DFT results

A surface Ti atom (bonded to 5 N, and to S of the adsorbate; 0.1 Å below the adsorbate-free surface's top heavy atom) beside intact adsorbed MeSH on clean TiN(100) surface (surface coverage 0.86 nm⁻²) was studied in RPBE ΔSCF on r2SCAN+rVV10 geometries (remark: its lab check passed, but had no case like this; its calibration, in a metal, may not carry over), where its Ti 2p3/2 BE (vs. E_F, one-point calibration to experiment) equals 454.80 eV.